r²SCAN predicts that Rb2PaTe3O12 (R-3m) has a mean Bader atomic volume of rubidium of 30.2 Å3, a mean Bader atomic volume of protactinium of 15.8 Å3, a mean Bader atomic volume of tellurium of 9.1 Å3 and a mean Bader atomic volume of oxygen of 16.0 Å3.
r²SCAN predicts that LaTaVGe2 (I-4m2) has a volume of 20 A^3/atom.
r2SCAN+rVV10 shifted to the HSE06 gap gives AgGeTe$_3$ (Cc, monoclinic) a n$_∞$ of 3.60, an electronic contribution to the dielectric constant of 13.0, a n(589 nm) of 4.19, a long-wavelength Δn of 0.591, an optical birefringence at 589 nm of 0.385 and a direct absorption edge (α = 1 μm⁻¹) of 1.40 eV.
r²SCAN predicts that La$_2$IrAuGa (P2$_1$/m, monoclinic) has a reflectivity (450 nm) of 46 %, a reflectivity (550 nm) of 50 %, a reflectivity (633 nm) of 51 % and a reflectivity (650 nm) of 51 %.